Computed values

When a two-dimensional structure of HfSTe (2L, θ = 180°, Te atop Te) is calculated with PBE+D3(BJ), the density of states within about 0.2 eV of the Fermi level is 0.225 states/eV per atom and the binding energy of the two layers is 0.397 J/m².
When a sheet of NbSSe (two layers, parallel, Se over S) is calculated with DFT (PBE), the density of states within about 0.2 eV of the Fermi level is 0.900 states/eV per atom.
We ran rev-vdW-DF2 on a two-dimensional structure of niobium diselenide (bilayer, parallel stacking, Se over Se) and found that its density of states within about 0.2 eV of the Fermi level is 0.921 states/eV per atom and its binding energy of the two layers is 0.273 J/m².
We ran r²SCAN+D3(BJ) on a two-dimensional structure of tantalum disulfide (2L, θ = 180°, S atop S) and found that its density of states within about 0.2 eV of the Fermi level is 0.508 states/eV per atom and its binding energy of the two layers is 0.310 J/m².
We ran WC on a two-dimensional structure of PtTe and found that its density of states within about 0.2 eV of the Fermi level is 0.619 states/eV per atom.
When a two-dimensional structure of iridium oxide (bilayer, parallel stacking, O above subsurface O) is calculated with rev-vdW-DF2, the density of states within about 0.2 eV of the Fermi level is 0.876 states/eV per atom and the binding energy of the two layers is 0.340 J/m².
We ran PBE+D3(BJ) on a two-dimensional structure of SnSeTe (2L, parallel, top-layer Te over bottom-layer Se) and found that its density of states within about 0.2 eV of the Fermi level is 0.407 states/eV per atom and its binding energy of the two layers is 0.232 J/m².
When a two-dimensional structure of GaIn2Se4 (2L, parallel, top-layer Se over bottom-layer In) is calculated with rev-vdW-DF2, the density of states within about 0.2 eV of the Fermi level is 0.444 states/eV per atom.
We ran DFT-LDA on a two-dimensional structure of hafnium ditelluride (2L, parallel, top-layer Te over bottom-layer Hf) and found that its density of states within about 0.2 eV of the Fermi level is 0.274 states/eV per atom.
We ran DFT (PBEsol) on a two-dimensional structure of niobium disulfide and found that its density of states within about 0.2 eV of the Fermi level is 0.848 states/eV per atom.
We ran PBE+D3(BJ) on a sheet of HfSeTe (two layers, turned 180°, Te over Hf) and found that its density of states within about 0.2 eV of the Fermi level is 0.221 states/eV per atom and its binding energy of the two layers is 0.395 J/m².
We ran DFT-LDA on a sheet of In2Te3 (two layers, parallel, Te over Te) and found that its density of states within about 0.2 eV of the Fermi level is 0.459 states/eV per atom.
We ran DFT-LDA on a two-dimensional structure of titanium diselenide (bilayer, parallel stacking, Se above subsurface Se) and found that its density of states within about 0.2 eV of the Fermi level is 0.293 states/eV per atom.
When a sheet of TaSe2 is calculated with DFT (PBEsol), the density of states within about 0.2 eV of the Fermi level is 0.793 states/eV per atom.
When a two-dimensional structure of VTeSe (180°-twisted bilayer with Se in the hollow position) is calculated with PBE+D3(BJ) (remark: doubtful), the density of states within about 0.2 eV of the Fermi level is 0.352 states/eV per atom and the spin polarisation near the Fermi level is -30.34 %.
We ran PBE+D3(BJ) on a two-dimensional structure of manganese disulfide (two monolayers stacked with a 180° twist, sulfur above manganese) and found that its density of states within about 0.2 eV of the Fermi level is 0.355 states/eV per atom, its spin polarisation near the Fermi level is -14.11 %, its largest spin moment on one atom is 2.665 μB and its binding energy of the two layers is 0.352 J/m².